Computed values

amorphous InGaZnO4 quenched at 3 K/ps, O atom (neighbours Ga at 1.87 Å (which has 5 O), Ga at 1.89 Å (4 O), Zn at 2.00 Å (4 O), In at 2.24 Å (6 O)), quenched structure 8, no defects; r²SCAN ΔSCF (remark: not checked against measurements; a learned potential made the glass); O 1s binding energy relative to the average for oxygen in the defect-free film: 0.82 eV